When orthorhombic RuIn2 (Fddd, #70) is calculated with DFT-LDA, the formation energy per atom is 0.00 eV per atom.
We ran r²SCAN+D3(BJ)-ATM on rhombohedral MgSiS3 (R-3, #148) and found that its average volume per atom is 17.6 Å3/atom.
When orthorhombic W2CoCu (Pmm2, #25) is calculated with AM05, the formation energy per atom is 0.20 eV per atom.
When orthorhombic KLaZr2O6 (Imm2, #44) is calculated with r²SCAN (remark: doubtful), the hole eff. mass (directional harmonic avg.) is 4.757 m₀.
When rhombohedral PdPtH6 (R-3, #148) is calculated with GGA-PBEsol, the average volume per atom is 8.1 Å3/atom.
We ran GGA-PBEsol on Ni2AgAu (P2/m) and found that its bulk modulus is 177 GPa.
We ran HSE on monoclinic Y2ScIn3Se6 (C2/m, #12) (remark: doubtful) and found that its average electron effective mass is 1.02 m₀.
We ran r²SCAN on rhombohedral InGaPSb (R3m, #160) (fixed InGaAsSb cell) and found that its computed energy band gap is 0.00 eV.